* SnSSe [P3m1, #156], ultrathin sheet, 1L: HSEsol (remark: doubtful) CBM depth below vacuum 5.29 eV
* Sn$_{2}$ZrS$_{6}$ [C2/m, #12], ultrathin sheet, 1L: LDA CBM depth below vacuum 5.95 eV
* yttrium cobaltite [R$\bar{3}$c, #167], (11$\bar{2}$0) face, slab thickness = 8.0 Å: PBEsol CBM depth below vacuum 5.15 eV
* Mg2PCl [P-6m2], (11-20) surface, 13.4 Å film: HSE06@PBE CBM depth below vacuum 3.12 eV
* NbAlN$_{2}$Br$_{2}$ [Pm, #6], ultrathin sheet, 1L: RPBE (remark: doubtful) CBM depth below vacuum 4.42 eV
* HgYCsSe$_{3}$ [Cmcm, #63], (110) face, slab thickness = 4.1 Å: HSE06@PBE CBM depth below vacuum 2.63 eV
* anatase-type zirconium oxide [I4$_{1}$/amd, #141], (110) face, slab thickness = 7.1 Å: PBEsol CBM depth below vacuum 2.64 eV [experimental value: ZrO2 (phase not stated): electron affinity = 2.07 eV]
* In$_{3}$PAs$_{2}$ [Imm2, #44], (010) face, slab thickness = 19.0 Å: WC CBM depth below vacuum 4.17 eV
* ordered AlP$_{0.5}$Sb$_{0.5}$ [R3m, #160], (11$\bar{2}$0) face, slab thickness = 10.3 Å: HSE06 CBM depth below vacuum 4.43 eV
* wurtzite GaP [P63mc], (10-10) surface, 16.6 Å film: PBE+D3 CBM depth below vacuum 3.88 eV [experimental value: GaP (cubic, F-43m): electron affinity = 4 eV]
* rutile HfO2 [P42/mnm], (001) surface, 4.8 Å film: r2SCAN CBM depth below vacuum 1.80 eV [experimental value: HfO2 (phase not stated): electron affinity = 2.5 eV]
* ordered GaP$_{0.6}$As$_{0.4}$ [R3m, #160], (11$\bar{2}$0) face, slab thickness = 4.0 Å: PBE CBM depth below vacuum 3.67 eV
* ordered In$_{0.5}$Al$_{0.5}$P$_{0.5}$As$_{0.5}$ [R3m, #160], (11$\bar{2}$0) face, slab thickness = 16.3 Å: PBEsol CBM depth below vacuum 4.16 eV
* indium monosulfide, Sb$_\text{S}$ in a sheet, with 12.5% antimony: HSE06 (remark: doubtful: the step to a band edge, which was taken from another method's bands, may not hold here) CBM depth below vacuum 6.24 eV
* Rh2O3(II)-type aluminium oxide, (100) face, slab thickness = 10.6 Å: r2SCAN CBM depth below vacuum 1.76 eV [experimental value: Al2O3 (phase not stated): electron affinity = 1.92 eV]
* Ga2PSb [Pmn21], (100) surface, 4.1 Å film: PBE+D3(BJ) CBM depth below vacuum 3.72 eV
* 2H-SiC [P63mc], (10-10) surface, 10.7 Å film, hydrogen-capped: RPBE CBM depth below vacuum 2.13 eV
* ordered Al$_{0.5}$In$_{0.5}$CuO$_{2}$ [P$\bar{3}$m1, #164], (11$\bar{2}$0) face, slab thickness = 7.8 Å: LDA CBM depth below vacuum 4.77 eV
* monoclinic dicopper tin trisulfide, (010) face, slab thickness = 11.4 Å: PBE CBM depth below vacuum 4.73 eV
* strontium zirconium oxide [Pnma, #62], (001) face, slab thickness = 8.6 Å: PBE CBM depth below vacuum 1.88 eV
* ordered In$_{0.2}$Ga$_{0.8}$P [Imm2, #44], (100) face, slab thickness = 7.9 Å: HSE06@PBE CBM depth below vacuum 3.81 eV
* rock-salt SrS [Fm-3m], (001) surface, 17.9 Å film: HSE06@PBE CBM depth below vacuum 1.79 eV
* Cd$_{4}$As$_{2}$S [P3m1, #156], (11$\bar{2}$0) face, slab thickness = 6.7 Å: PBEsol CBM depth below vacuum 4.17 eV
* ordered Ge$_{0.5}$Si$_{0.5}$O$_{2}$ [P2$_{1}$2$_{1}$2, #18], (010) face, slab thickness = 4.7 Å: PBEsol CBM depth below vacuum 4.28 eV